Calculated properties

1. Li4SO3H4 in #6: RPA@r²SCAN (remark: doubtful: the cell and its end members may not have kept one structure) mixing enthalpy with respect to Ama2 LiOH and Ama2 LiSH 39.14 meV per atom